Calculated properties

## bare Cu(111) surface, ordered monolayer of the phosphonic acid C11H26NO3P (R-PO(OH)2 → RPO3H* + ½ H2, R = 11-aminoundecyl), packing density 5.21 molecules/nm², 2 per supercell
optB88-vdW on rev-vdW-DF2 geometries results
remark: this kind of calculation missed its lab check; such changes were mostly too negative; noisy by about 0.05 eV
work function shift relative to the uncoated surface: -0.88 eV

## bare monoclinic HfO2(-111), ordered monolayer of the thiol C12H26S (R-SH → RS* + H*, R = dodecyl, H* on a surface anion), 4.58 molecules per nm², 2 per cell
optB88-vdW on rev-vdW-DF2 geometries results
remark: this kind of calculation missed its lab check; such changes were mostly too negative; protons moved, so the layer isn't quite the equation's product
ΔΦ (vacuum level shift, no band bending): -0.71 eV